Calculated properties

HfSn2S6 (P-31m), 2D sheet, 3 layers; OFR2; ionization potential: 6.74 eV
MgScRhIn3 (Pmma), Ta substituting for Sc, 1 in 4; DFT (r2SCAN); unit-cell edge length a: 9.044 Å; b-axis length: 3.381 Å; c: 7.787 Å; average distance from the dopant site to its 11 nearest neighbors: 3.120 Å; change in average atomic volume: -3.539 %
ScAu2Si(001) surface (Cmcm), 10.4 Å film; hybrid DFT (HSE06); workfunction: 4.85 eV
Y6FeIn2 (P-62m), aluminum atom occupying an indium lattice site (AlIn), 1 in 6; DFT (r2SCAN); unit-cell edge length a: 8.585 Å; c: 3.935 Å; average distance from the dopant site to its 9 nearest neighbors: 3.262 Å; change in average atomic volume: -0.672 %
Hf5FeSb2 (C2/c), Zn substituting for Fe, 1 in 4; DFT (LDA) (remark: doubtful: it includes the strain energy of another functional's geometry); substitution energy: 0.28 eV
BiSeBr, sheet; hybrid DFT (HSE06) (remark: doubtful); ionization potential: 7.10 eV
Y3Ni2AuIn3(10-10) surface (P-62m), 19.5 Å film; AM05; calculated energy gap: 0.00 eV
Hf2Zr16Zn3N3 (P1), close pair; DFT (r2SCAN); electronic DOS in a window of about ±0.4 eV centered on the Fermi energy: 0.755 states/eV per atom; energy of the pair relative to the two isolated defects: -0.054 eV